Formula & Case & Method & Remark & Result \\
\hline
Ni(100) + 1.0 S/nm² (adsorbed on the bare surface) & removal of one surface atom as Ni(g), surface unit cell of 0.96 nm² & rev-vdW-DF2//r²SCAN+rVV10 & not checked against measurements; an upper bound; its electronic state is in doubt & energy required for removal at the least strongly held site found, any ligands being taken from the surface 5.82 eV \\
SiO2/Si(001) stack (structure 3) & Si atom (bonded to 1 H at 1.45 Å, 2 O at 1.64 to 1.65 Å and 1 Si at 2.30 Å; bonded to the added H; 0.5 Å into the amorphous SiO2 from the interface) at a regular Si-Si bond with added 2 H (charge 0; 0.6 Å into the Si from the interface) in a stack & PBEsol ΔSCF on HSE06 geometries & atoms' shifts narrowly missed their lab check; one small model of the interface; atoms move off their sites; a lower structure may be missing; the frozen core made Si's shifts 12% too large in test molecules & Si 2p CLS vs. the same atom with the defect absent 0.28 eV; Si 2p binding-energy shift excluding final-state screening, vs. the same atom with no defect -0.18 eV; final-state relaxation contribution to the Si 2p BE shift vs. the same atom with no defect 0.46 eV \\
non-crystalline InGaZnO4 formed by cooling at 270 kelvin per picosecond & H atom (neighbours Ga at 1.60 Å (which has 3 O); nearest O at 2.54 and 2.55 Å) at an O vacancy holding one H (charge +1; as H on metal; the missing O was bonded to 2 In and 2 Ga; nearest metals Ga at 1.9 Å, In at 2.2 Å, Ga at 2.6 Å, In at 2.8 Å and In at 3.5 Å) & LAK on r²SCAN geometries & such values missed their lab check, which had only other elements; a learned potential made the glass & C_Q(²H) 0.068 MHz; quadrupolar asymmetry parameter ηQ 0.12 \\
Pca2_1 Hf0.5Zr0.5O2 (100) slab in vacuum (6 cation layers) & polar axis c, Hf and Zr in alternate planes, 1×2 cell, bare, doped with 2 N for O and 1 O vacancy per 51 Å² cell, dopants in the middle layers & PBEsol on r²SCAN+rVV10 geometries & not checked against measurements; the doped film is only metastable; its sign can depend on which middle layer the dopants took & vacuum-level shift on doping at the face where the level was initially higher minus that at the face where it was initially lower -0.19 eV \\
H at an interstitial site in a stack of orthorhombic Hf0.5Zr0.5O2 between two W(001) contacts & 1.4 Å from the outermost electrode layer at interface 1, areal density 7.5×10¹³ cm⁻² & r2SCAN & one site in one model & Bader electrons gained by the electrode from the defect -0.41; d(H–W), shortest bond of the H atom 1.79 angstrom; Q_Bader(H) -0.61 e \\
gas-phase reaction Ru(C6H6)(tmm) → Ru(C6H6) + tmm & tmm: trimethylenemethane & a collision-limit estimate on CCSD(T)//PBE0-D3(BJ) with Lindemann falloff & not checked against measurements; a species has a lower, rearranged form & log10 of the upper limit to the rate constant in s⁻¹ at 300 °C in 100 Pa of N2 -26.9 \\
TiCl2 on the mixed nitrogen/titanium-terminated TiN (100) surface & - & rev-vdW-DF2 & - & shortest Ti–N bond length between adsorbate and surface 1.88 angstrom; shortest Ti_ads–Ti_surf distance 2.96 angstrom; shortest Cl–Ti bond length between adsorbate and surface 2.64 angstrom; Ti–Cl bond length in the adsorbate 2.30 angstrom \\
bare (0001) surface of α-Al2O3 & N atom (in C9H24HfN3; bonded to 2 C and Hf, and to Al of the surface; one of 2 alike) of the adsorbed product of the step Hf(NEtMe)4 → Hf(NEtMe)3* + NEtMe*, surface coverage 0.73 nm⁻² & PBEsol ΔSCF on r²SCAN+rVV10 geometries & its lab check passed, but had no case like this; the product may have lower forms & N 1s BE (vs. E_vac of the adsorbate-free surface, one-point calibration to experiment) 403.70 eV \\